First-principles data

Crystal & Space group & Case & Method & Remark & Result \\
\hline
ZnGeO3 & Amm2 & +2.4% uniaxial strain along [010] & PBEsol & - & volume per atom 14.4 Å³/atom \\
HgMoRu & I4mm, tetragonal & - & HSE12s & - & density of electronic states g(E) within roughly 0.2 eV on either side of the Fermi level 0.579 states/eV per atom; mean Fermi speed 4.747 10⁵ m/s; Hill-averaged shear modulus GH 81.80 GPa; E_Hill 210.4 GPa; elastic stiffness coefficient c11 312.4 GPa; elastic stiffness coefficient c12 79.59 GPa \\
Al4As2InP3 & I-4m2, tetragonal & - & PBEsol & - & polycrystalline transverse sound velocity 3.364 km/s; θD from elastic constants 396.6 K \\
AlCdGaSe3Te & P1, triclinic & (100) biaxial strain, ε = -1.5% & SOGGA & - & ΔE vs. the undeformed cell 2.889 meV atom⁻¹; half-trace of the in-plane stress tensor (compression negative) -1.096 GPa \\
MoN2Zn & P63/mmc, hexagonal & - & LDA & - & lowest zone-centre optic mode frequency (negative when imaginary) 70.16 cm-1 \\
AsCa2Mn4N2P & Amm2, orthorhombic & - & PBEsol & not the ground state & formation energy per atom -0.82 eV atom⁻¹ \\
Ti3C2N & P-3m1 & on the lattice of Zr3C2N & LDA & - & density of electronic states g(E) within roughly 0.2 eV on either side of the Fermi level 0.311 states/eV per atom \\
AsAu2Ba4P & P2/m, monoclinic & - & PBEsol & doubtful & direction-averaged hole mass mh (harmonic mean) 0.775 m_0 \\